We ran rev-vdW-DF2 on BN (space group P$\bar{6}$m2) and found that its min. optical phonon freq. at Γ (imag. as negative) is 53.07 cm-1.

When V$_{2}$AlC MAX phase (+1.5% uniaxial strain along [1-100]) is calculated with SCAN+rVV10, the DOS near E$_{F}$ (about ±0.2 eV) is 0.542 states/eV per atom, the strain energy is 2.229 meV per atom and the uniaxial stress (+ tensile, − compressive) is 4.196 GPa.

When HfNbAs (space group P4/nmm) is calculated with PET-OMAD-S (machine-learned potential), the min. optical phonon freq. at Γ (imag. as negative) is 74.67 cm-1.

We ran PBEsol on In$_{3}$Al$_{3}$N$_{5}$As (space group P3m1) and found that its formation energy per atom is -0.5 eV/atom.

We ran PBEsol on matlockite-type BaFBr (space group P4/nmm) (remark: without LO-TO splitting) and found that its highest phonon wavenumber at q = 0 (without LO–TO splitting) is 262 cm-1.

When BaZnCd$_{3}$ (space group I4mm) is calculated with r2SCAN, the min. optical phonon freq. at Γ (imag. as negative) is 54.20 cm-1.

We ran rigid-ion Morse (force field) on t-ZrO$_{2}$ (+4.5% shear strain between [100] and [001]) (remark: doubtful) and found that its strain energy is 7.726 meV per atom and its shearing stress is 4.983 GPa.

We ran PBEsol on Al$_{2}$B$_{3}$N$_{5}$ (space group Imm2) (+1% biaxial strain in the (001) plane) and found that its min. optical phonon freq. at Γ (imag. as negative) is 248.1 cm-1, its orientation-averaged phonon thermal conductivity at room temperature is 91.45 W/mK and its Tr(κ$_{L}$)/3 at room temperature with zero isotopic mass variance is 94.56 W/mK.

We ran PBEsol on CuAlI$_{4}$ (space group I$\bar{4}$) (remark: doubtful) and found that its direction-averaged hole mass m$_{h}$ (harmonic mean) is 0.970 m0.

When Pd$_{3}$PtGe$_{4}$ (space group Pm) is calculated with PBEsol (remark: without LO-TO splitting), the highest phonon wavenumber at q = 0 (without LO–TO splitting) is 244 cm-1.

We ran LDA on Nb$_{2}$AsP (space group Cm) and found that its formation energy per atom is -0.9 eV/atom.

We ran SOGGA on InGa4P5 (space group R3m) and found that its theoretical VBM–CBM gap is 1.1 eV.

When SrGaAs (space group P3m1) is calculated with r2SCAN, the density is 4.938 g/cc, the mean nearest-neighbor separation is 2.800 Å, the cell length a is 4.177 Å, the c is 5.168 Å and the average distance from the As site to its 3 nearest neighbors is 2.630 Å.

When Y$_{2}$InGaN$_{4}$ (space group Amm2) is calculated with mBEEF, the cell volume per atom is 16 A^3/atom.

When BaCaScNbO6 (space group F-43m) is calculated with WC (remark: doubtful: it includes the strain energy of another functional's geometry), the mixing enthalpy with respect to Fm$\bar{3}$m Ba$_{2}$ScNbO$_{6}$ and Fm$\bar{3}$m Ca$_{2}$ScNbO$_{6}$ is 9.077 meV per atom.

When ZrAgGa$_{2}$ (space group P4/mmm) (+3% biaxial strain in the (001) plane) is calculated with HSE06 (remark: without LO-TO splitting), the highest phonon wavenumber at q = 0 (without LO–TO splitting) is 210 cm-1.

We ran r2SCAN on L12 TiIr$_{3}$ (+1% biaxial strain in the (111) plane) and found that its theoretical VBM–CBM gap is 0.0 eV.

When Al$_{5}$N$_{3}$P$_{2}$ (space group R$\bar{3}$m) is calculated with PBEsol, the theoretical VBM–CBM gap is 0.0 eV.

When Au$_{2}$SiS$_{3}$ (space group Cc) is calculated with HISS+SOC, the cell volume per atom is 23 A^3/atom.

We ran HSE06 on HfZrSn (space group I4mm) and found that its cell volume per atom is 22 A^3/atom.

We ran r2SCAN on Ni$_{2}$CuIn$_{3}$ (space group P$\bar{3}$m1) and found that its min. optical phonon freq. at Γ (imag. as negative) is 73.51 cm-1.

We ran PET-OMat-S (machine-learned potential) on MnFe2Al3 (space group P4/mmm) (remark: without LO-TO splitting) and found that its highest phonon wavenumber at q = 0 (without LO–TO splitting) is 342 cm-1.

When Cs2TiI2Br4 (space group I4/mmm) is calculated with HSE06, the theoretical VBM–CBM gap is 2.2 eV. In experiments on Cs2TiI2Br4 (phase not stated), the band gap is 1.38 eV.

When GaPOSe$_{2}$S (space group P1) is calculated with HSE06 (remark: doubtful: it includes the strain energy of another functional's geometry), the mixing enthalpy with respect to P1 GaPOS$_{3}$ and P1 GaPOSe$_{3}$ is 1.540 meV per atom.